Relaxed structures from a DFT study of Cd on Zn's site at the perfect screw dislocation in ZnTe (F-43m)

They can include metastable forms and reference structures, such as a clean host or a free molecule. Learned potentials proposed many of the starting structures, and made any amorphous part.

Carriers that the clean core traps (288 Te and 288 Zn atoms, charge -2), relaxed in r2SCAN:
576
Lattice="22.9788 -21.1906 2.1604 22.2197 21.1906 -2.162 0 0 17.2967" pbc="T T T"
Zn 32.451 11.054 -1.011
Te 14.898 10.088 -0.875
Te 29.932 10.228 -0.791
Zn 17.402 10.963 -0.696
Te 17.401 13.603 -0.684
Zn 27.397 14.601 -0.662
Te 19.938 6.571 -0.573
Te 27.451 6.66 -0.606
Te 22.421 10.134 -0.604
Zn 24.914 11.043 -0.633
Te 24.906 13.695 -0.576
Zn 19.884 14.516 -0.565
Zn 22.43 7.484 -0.541
Zn 19.964 3.923 -0.389
Te 19.868 17.159 -0.412
Zn 22.338 18.081 -0.373
Te 22.255 20.725 -0.08
Zn 17.651 0.375 0.042
Zn 25.069 0.463 -0.003
Te 15.206 -0.553 0.143
Zn 36.704 0.265 0.055
Zn 22.713 -3.109 0.318
Te 6.107 3.163 0.341
Te 27.775 -3.91 0.402
Zn 30.274 -2.939 0.447
Zn 38.761 3.884 0.547
Zn 15.232 -3.17 0.555
Zn 8.555 4.113 0.635
Te 32.834 -7.464 0.837
Te 36.309 2.95 0.774
Te 8.597 6.734 0.757
Zn 12.747 -6.665 0.97
Te 12.742 -4.031 0.971
Zn 33.72 7.521 1.037
Te 11.119 10.157 1.011
Zn 11.13 7.512 1.118
Te 33.713 10.174 1.122
Zn 35.361 -6.648 1.16
Te 35.366 -4.029 1.157
Te 10.225 -7.48 1.258
Zn 13.639 10.989 1.256
Te 13.685 2.95 1.403
Zn 31.187 4.095 1.438
Te 16.165 6.533 1.44
Te 31.192 6.739 1.357
Zn 28.672 11.094 1.393
Zn 7.664 -3.079 1.549
Te 18.662 10.08 1.48
Te 26.179 10.182 1.519
Te 28.671 13.746 1.472
Zn 16.141 14.472 1.474
Zn 37.854 -3.176 1.59
Zn 16.174 3.873 1.626
Te 23.695 6.625 1.632
Zn 18.664 7.433 1.564
Zn 26.19 7.528 1.554
Zn 21.153 10.994 1.553
Te 21.15 13.642 1.592
Zn 23.636 14.556 1.601
Te 5.154 -3.935 1.669
Te 28.724 3.159 1.731
Te 21.244 3.056 1.807
Zn 23.728 3.977 1.798
Te 23.612 17.205 1.761
Te 7.418 -0.408 1.972
Zn 28.826 0.514 2.043
Zn 40.317 0.372 2.123
Zn 2.481 0.477 2.082
Te 37.908 -0.587 2.167
Te 18.904 -0.512 2.229
Te 26.353 -0.415 2.178
Zn 13.813 0.318 2.199
Zn 21.361 0.419 2.162
Zn 9.678 0.703 2.444
Te 21.62 -18.13 2.473
Zn 24.084 -17.199 2.456
Te 23.994 -3.974 2.501
Zn 18.971 -3.153 2.525
Zn 26.488 -3.053 2.521
Zn 4.838 4.05 2.518
Te 24.066 -14.554 2.636
Te 40.096 3.002 2.628
Zn 19.037 -13.746 2.725
Zn 26.548 -13.631 2.692
Te 26.555 -10.987 2.743
Zn 21.527 -10.183 2.723
Te 21.527 -7.535 2.686
Zn 24.018 -6.619 2.662
Te 16.494 -4.063 2.708
Te 31.579 -3.885 2.733
Te 19.039 -11.092 2.806
Te 29.059 -7.43 2.785
Zn 16.507 -6.702 2.826
Te 9.865 3.263 2.828
Te 16.551 -14.64 2.864
Zn 29.05 -10.072 2.87
Zn 31.573 -6.53 2.945
Zn 14.012 -10.204 3.042
Zn 35.067 3.904 3.018
Te 14.007 -7.558 3.099
Te 34.304 -0.511 3.104
Te 34.992 6.576 3.13
Zn 11.5 -3.084 3.165
Zn 34.107 -3.096 3.293
Te 12.394 6.586 3.338
Zn 32.448 11.059 3.323
Te 36.615 -7.567 3.36
Te 11.639 -0.49 3.431
Zn 8.964 -6.574 3.467
Zn 12.441 3.936 3.454
Zn 29.928 7.588 3.533
Te 14.896 10.083 3.452
Te 29.928 10.232 3.537
Te 8.972 -3.913 3.638
Te 32.477 3.254 3.587
Zn 14.912 7.439 3.564
Zn 17.404 10.949 3.628
Te 17.405 13.586 3.64
Te 27.44 6.675 3.725
Te 22.418 10.135 3.719
Zn 24.911 11.043 3.689
Te 24.905 13.694 3.747
Zn 27.396 14.602 3.661
Te 39.116 -4.09 3.758
Te 17.478 3.003 3.85
Te 19.934 6.573 3.751
Zn 22.426 7.486 3.781
Zn 19.887 14.507 3.76
Zn 41.579 -3.159 3.929
Zn 3.871 -3.069 3.872
Zn 32.281 0.694 3.934
Zn 19.959 3.926 3.93
Zn 27.459 4.026 3.874
Te 19.872 17.148 3.912
Te 24.981 3.106 3.987
Zn 22.339 18.076 3.951
Te 3.735 -0.423 4.206
Zn 6.166 0.547 4.192
Te 22.623 -0.466 4.345
Te 41.552 -0.521 4.259
Te 30.006 -0.413 4.349
Zn 43.989 0.421 4.287
Zn 25.092 0.466 4.301
Te 22.257 20.717 4.255
Zn 36.409 0.315 4.394
Zn 17.642 0.376 4.36
Te 15.2 -0.555 4.464
Te 25.356 -18.079 4.595
Zn 22.72 -3.107 4.637
Zn 20.339 -17.26 4.681
Te 20.237 -4.027 4.697
Te 27.76 -3.926 4.737
Te 6.105 3.162 4.667
Zn 22.796 -13.692 4.813
Te 25.285 -7.483 4.842
Zn 20.259 -6.673 4.846
Zn 30.284 -3.061 4.833
Te 20.316 -14.609 4.862
Te 27.815 -14.502 4.856
Te 22.796 -11.045 4.88
Zn 25.285 -10.128 4.897
Zn 27.783 -6.572 4.919
Zn 15.23 -3.171 4.878
Zn 38.771 3.855 4.859
Zn 17.77 -10.226 4.986
Te 17.769 -7.578 4.976
Zn 8.554 4.111 4.96
Zn 15.28 -13.759 5.064
Zn 30.3 -13.592 5.054
Te 30.312 -10.957 5.058
Te 36.285 2.954 5.108
Te 8.595 6.731 5.081
Te 15.271 -11.103 5.171
Te 32.829 -7.474 5.164
Zn 32.832 -10.117 5.287
Zn 12.745 -6.665 5.296
Te 12.74 -4.032 5.296
Zn 33.732 7.477 5.346
Te 11.118 10.15 5.335
Zn 11.129 7.506 5.443
Te 33.713 10.139 5.437
Zn 35.356 -6.659 5.489
Te 35.352 -4.038 5.495
Te 10.223 -7.478 5.587
Zn 13.636 10.989 5.581
Te 13.687 2.949 5.729
Te 31.193 6.718 5.67
Zn 28.666 11.099 5.719
Zn 31.171 4.084 5.773
Te 16.166 6.531 5.766
Te 18.662 10.079 5.81
Te 26.173 10.19 5.845
Te 28.669 13.749 5.797
Zn 16.139 14.463 5.788
Zn 37.844 -3.176 5.905
Zn 7.664 -3.079 5.874
Zn 18.665 7.431 5.893
Zn 26.176 7.538 5.887
Zn 21.153 10.991 5.881
Te 21.15 13.639 5.919
Zn 23.636 14.552 5.927
Te 5.154 -3.935 5.993
Zn 16.176 3.871 5.952
Te 23.686 6.626 5.955
Te 21.231 3.054 6.127
Te 28.706 3.155 6.059
Zn 23.71 3.979 6.124
Te 23.613 17.201 6.086
Te 7.423 -0.408 6.296
Te 37.813 -0.583 6.404
Zn 40.244 0.357 6.432
Zn 2.48 0.473 6.411
Te 18.893 -0.516 6.543
Te 26.316 -0.425 6.51
Zn 13.816 0.318 6.526
Zn 21.348 0.417 6.465
Zn 28.768 0.531 6.464
Te 21.621 -18.134 6.808
Zn 24.085 -17.202 6.786
Te 23.983 -3.982 6.827
Zn 18.966 -3.157 6.844
Zn 9.683 0.703 6.768
Zn 4.833 4.046 6.846
Zn 26.475 -3.066 6.859
Te 24.065 -14.557 6.964
Zn 19.027 -13.758 7.049
Zn 26.546 -13.636 7.019
Zn 21.521 -10.192 7.047
Te 21.52 -7.543 7.011
Zn 24.011 -6.628 6.99
Te 16.49 -4.069 7.03
Te 40.067 2.987 6.963
Te 19.031 -11.103 7.131
Te 26.552 -10.993 7.069
Te 29.052 -7.44 7.115
Zn 16.502 -6.709 7.149
Te 31.575 -3.91 7.089
Te 16.54 -14.663 7.187
Zn 29.047 -10.081 7.197
Te 9.867 3.263 7.152
Zn 31.57 -6.557 7.28
Zn 14.007 -10.216 7.366
Te 14.002 -7.569 7.422
Zn 35.034 3.895 7.398
Zn 11.5 -3.085 7.491
Te 34.26 -0.5 7.481
Te 34.986 6.565 7.463
Zn 34.108 -3.094 7.636
Zn 32.451 11.04 7.642
Te 36.609 -7.568 7.69
Te 12.395 6.587 7.664
Zn 8.962 -6.574 7.795
Te 11.642 -0.491 7.757
Zn 12.443 3.937 7.779
Te 14.898 10.084 7.776
Te 32.448 3.26 7.924
Zn 14.913 7.439 7.889
Zn 29.923 7.579 7.853
Te 29.927 10.225 7.852
Te 8.972 -3.913 7.965
Te 27.432 6.675 8.045
Te 22.418 10.132 8.047
Zn 17.401 10.961 7.956
Zn 24.909 11.043 8.02
Te 17.399 13.599 7.969
Zn 27.393 14.604 7.987
Te 39.119 -4.106 8.053
Te 19.936 6.569 8.079
Zn 22.427 7.482 8.113
Te 24.904 13.694 8.075
Zn 19.883 14.513 8.083
Zn 41.573 -3.16 8.244
Zn 3.87 -3.071 8.197
Te 17.481 2.999 8.177
Zn 27.44 4.028 8.216
Te 19.866 17.153 8.233
Te 24.962 3.104 8.305
Zn 19.963 3.921 8.263
Zn 22.335 18.076 8.273
Zn 32.254 0.708 8.358
Te 3.741 -0.425 8.53
Zn 6.171 0.547 8.516
Te 41.505 -0.529 8.564
Zn 43.945 0.411 8.601
Zn 25.025 0.464 8.617
Te 22.252 20.718 8.56
Te 22.575 -0.478 8.657
Te 29.98 -0.425 8.681
Zn 36.425 0.264 8.748
Zn 17.65 0.372 8.688
Te 15.205 -0.557 8.789
Te 25.351 -18.083 8.925
Zn 20.315 -17.276 9.01
Te 20.222 -4.037 9.02
Zn 22.702 -3.118 8.961
Te 6.108 3.162 8.991
Zn 22.784 -13.703 9.138
Te 27.744 -3.936 9.069
Te 20.302 -14.622 9.187
Te 27.812 -14.508 9.183
Te 22.787 -11.054 9.205
Zn 25.277 -10.137 9.223
Te 25.276 -7.492 9.168
Zn 20.248 -6.683 9.17
Zn 15.23 -3.174 9.202
Zn 30.267 -3.08 9.187
Zn 38.721 3.838 9.204
Zn 17.762 -10.237 9.311
Te 17.761 -7.588 9.3
Zn 27.775 -6.582 9.251
Zn 8.556 4.112 9.285
Zn 15.274 -13.775 9.393
Zn 30.298 -13.598 9.379
Te 30.309 -10.965 9.384
Te 8.597 6.732 9.406
Te 15.265 -11.116 9.495
Te 32.826 -7.489 9.492
Te 36.25 2.92 9.469
Zn 32.83 -10.128 9.613
Zn 12.744 -6.672 9.62
Te 12.74 -4.037 9.619
Zn 33.723 7.47 9.688
Te 11.121 10.155 9.663
Zn 35.342 -6.643 9.814
Te 35.348 -4.027 9.826
Zn 11.131 7.51 9.769
Te 33.712 10.134 9.762
Te 10.223 -7.492 9.908
Zn 13.64 10.994 9.903
Te 31.179 6.73 9.991
Zn 28.667 11.097 10.038
Te 13.688 2.949 10.053
Zn 31.163 4.101 10.145
Te 16.167 6.532 10.09
Te 18.661 10.082 10.134
Te 28.669 13.747 10.118
Zn 16.141 14.496 10.122
Zn 37.864 -3.15 10.174
Zn 7.663 -3.078 10.199
Zn 18.666 7.434 10.218
Zn 26.184 7.528 10.222
Te 26.176 10.183 10.171
Zn 21.153 10.995 10.206
Te 21.148 13.643 10.243
Te 5.153 -3.934 10.318
Zn 16.178 3.871 10.277
Te 23.691 6.62 10.284
Zn 23.633 14.556 10.252
Te 28.685 3.15 10.373
Te 23.609 17.205 10.41
Te 21.241 3.05 10.459
Zn 23.725 3.971 10.466
Te 7.423 -0.407 10.622
Zn 40.13 0.295 10.734
Zn 2.477 0.473 10.728
Zn 28.671 0.517 10.75
Te 37.732 -0.648 10.775
Te 26.233 -0.44 10.806
Zn 13.819 0.317 10.85
Zn 21.357 0.413 10.809
Te 18.899 -0.518 10.875
Te 21.597 -18.144 11.138
Zn 24.064 -17.212 11.112
Te 23.961 -3.995 11.15
Zn 9.684 0.703 11.094
Zn 18.964 -3.159 11.172
Zn 26.449 -3.074 11.187
Zn 4.835 4.048 11.167
Te 24.055 -14.566 11.289
Zn 26.538 -13.643 11.343
Te 21.508 -7.554 11.335
Zn 23.997 -6.639 11.314
Te 40.024 2.95 11.296
Zn 19.012 -13.771 11.376
Te 26.546 -11 11.394
Zn 21.51 -10.202 11.372
Te 29.048 -7.448 11.441
Te 16.488 -4.071 11.356
Te 31.586 -3.915 11.407
Te 16.526 -14.678 11.518
Te 19.021 -11.115 11.456
Zn 29.043 -10.086 11.52
Zn 16.5 -6.712 11.475
Te 9.868 3.263 11.477
Zn 31.566 -6.551 11.599
Zn 14.005 -10.223 11.692
Te 14.001 -7.574 11.746
Zn 11.501 -3.086 11.813
Zn 34.893 3.843 11.769
Te 34.971 6.537 11.795
Zn 34.119 -2.973 11.939
Te 34.146 -0.399 11.903
Te 36.618 -7.563 12.004
Te 12.397 6.588 11.988
Zn 32.451 11.052 11.962
Zn 8.963 -6.576 12.113
Te 11.644 -0.492 12.079
Zn 12.444 3.937 12.103
Te 14.899 10.087 12.099
Te 32.379 3.13 12.211
Zn 14.914 7.441 12.213
Zn 29.923 7.595 12.177
Te 29.927 10.237 12.175
Te 8.973 -3.915 12.286
Zn 17.402 10.964 12.28
Zn 24.913 11.044 12.343
Te 17.401 13.603 12.293
Zn 27.396 14.601 12.311
Te 39.111 -4.073 12.387
Te 19.938 6.57 12.402
Te 27.444 6.658 12.375
Zn 22.43 7.483 12.437
Te 22.42 10.133 12.371
Te 24.905 13.695 12.398
Zn 19.884 14.516 12.409
Zn 3.868 -3.07 12.522
Te 17.483 3 12.502
Zn 41.57 -3.156 12.573
Te 24.99 3.098 12.646
Zn 19.965 3.922 12.587
Zn 27.486 3.999 12.574
Te 19.867 17.159 12.56
Zn 22.336 18.081 12.599
Zn 6.166 0.548 12.84
Te 29.824 -0.495 12.89
Te 41.521 -0.516 12.851
Te 3.735 -0.423 12.852
Zn 43.96 0.414 12.911
Te 22.247 20.724 12.884
Te 22.598 -0.475 13
Zn 17.652 0.374 13.015
Zn 25.063 0.456 12.977
Te 15.207 -0.555 13.115
Te 25.353 -18.083 13.243
Zn 20.268 -17.296 13.34
Te 20.223 -4.038 13.347
Zn 22.704 -3.116 13.292
Te 6.108 3.163 13.314
Te 27.706 -3.975 13.389
Zn 30.206 -3.064 13.444
Zn 32.197 0.567 13.374
Te 20.287 -14.638 13.512
Te 27.814 -14.504 13.505
Zn 22.769 -13.716 13.463
Te 22.776 -11.067 13.529
Zn 25.266 -10.152 13.547
Te 25.259 -7.511 13.491
Zn 20.247 -6.683 13.497
Zn 15.231 -3.172 13.527
Zn 38.673 3.793 13.534
Zn 17.756 -10.241 13.636
Te 17.759 -7.591 13.625
Zn 27.753 -6.605 13.573
Zn 8.556 4.114 13.608
Zn 15.251 -13.788 13.722
Zn 30.3 -13.591 13.703
Te 30.314 -10.957 13.708
Te 8.598 6.734 13.729
Te 15.26 -11.124 13.821
Te 32.837 -7.469 13.816
Zn 32.834 -10.111 13.938
Zn 12.746 -6.667 13.942
Te 12.742 -4.033 13.943
Te 36.151 2.955 13.877
Zn 35.491 0.24 14.028
Zn 33.725 7.497 13.992
Te 11.122 10.159 13.985
Zn 35.362 -6.64 14.128
Te 35.391 -4.018 14.104
Zn 11.131 7.513 14.091
Te 33.716 10.16 14.082
Te 10.224 -7.483 14.229
Zn 13.641 10.996 14.226
Te 31.19 6.757 14.305
Te 13.688 2.95 14.377
Zn 31.253 4.121 14.403
Te 16.168 6.533 14.414
Zn 28.672 11.095 14.367
Te 28.672 13.746 14.444
Zn 16.14 14.495 14.442
Zn 7.663 -3.079 14.522
Zn 37.869 -3.127 14.547
Zn 18.666 7.434 14.54
Zn 26.19 7.531 14.537
Te 18.663 10.083 14.456
Te 26.179 10.184 14.494
Zn 21.154 10.995 14.529
Te 5.154 -3.935 14.641
Zn 16.178 3.872 14.6
Te 23.696 6.621 14.607
Te 21.15 13.644 14.567
Zn 23.635 14.557 14.576
Te 28.775 3.106 14.704
Te 23.61 17.207 14.735
Te 21.243 3.052 14.783
Zn 23.727 3.971 14.784
Te 7.421 -0.407 14.944
Te 37.886 -0.532 15.01
Zn 40.304 0.397 15.049
Zn 21.361 0.416 15.136
Zn 28.796 0.427 15.105
Zn 2.474 0.475 15.052
Te 18.903 -0.514 15.202
Te 26.295 -0.431 15.172
Zn 13.819 0.318 15.174
Te 21.61 -18.139 15.447
Zn 24.074 -17.205 15.428
Zn 9.682 0.704 15.417
Te 23.968 -3.992 15.477
Zn 18.968 -3.155 15.498
Zn 26.456 -3.06 15.509
Zn 4.836 4.05 15.489
Te 24.062 -14.559 15.609
Zn 24 -6.634 15.639
Te 40.079 3.01 15.606
Zn 18.996 -13.781 15.696
Zn 26.544 -13.634 15.665
Te 26.555 -10.99 15.716
Zn 21.508 -10.203 15.695
Te 21.511 -7.553 15.66
Te 16.492 -4.065 15.68
Te 31.603 -3.864 15.698
Zn 32.176 0.848 15.717
Te 16.51 -14.699 15.841
Te 19.019 -11.119 15.779
Zn 29.052 -10.071 15.844
Te 29.064 -7.43 15.759
Zn 16.505 -6.704 15.798
Te 9.867 3.264 15.8
Zn 31.578 -6.506 15.916
Zn 14.01 -10.207 16.012
Te 14.006 -7.561 16.069
Zn 11.502 -3.084 16.137
Zn 35.014 4.014 16.062
Te 34.995 6.661 16.132
Zn 34.171 -3.049 16.206
Te 36.618 -7.56 16.328
Te 12.396 6.589 16.311
Zn 8.964 -6.574 16.438
Te 11.643 -0.491 16.403
Te 34.393 -0.458 16.403
Zn 12.442 3.938 16.425
Zn 14.913 7.442 16.535
Zn 29.938 7.58 16.5
Te 8.973 -3.913 16.61
Te 32.488 3.342 16.574
Te 39.114 -4.066 16.724
Zn 3.87 -3.069 16.845
Te 17.482 3.002 16.825
Zn 27.495 4.001 16.82
Zn 41.579 -3.149 16.897
Te 24.997 3.104 16.962
Te 41.535 -0.509 17.203
Te 3.734 -0.422 17.175
Zn 43.977 0.423 17.247
Zn 6.165 0.548 17.163
Te 22.607 -0.469 17.329
Te 30.181 -0.323 17.281
Te 25.355 -18.08 17.564
Zn 20.324 -17.257 17.647
Te 20.232 -4.028 17.672
Te 20.308 -14.607 17.83
Te 27.816 -14.502 17.828
Zn 22.79 -13.692 17.783
Te 25.29 -7.478 17.812
Zn 20.257 -6.672 17.82
Te 22.795 -11.043 17.851
Zn 25.285 -10.124 17.868
Te 17.77 -7.574 17.949
Zn 27.789 -6.553 17.886
Zn 15.286 -13.739 18.037
Zn 30.301 -13.59 18.026
Te 30.315 -10.955 18.031
Zn 17.774 -10.219 17.957
Te 15.279 -11.085 18.143
Zn 32.833 -10.107 18.258
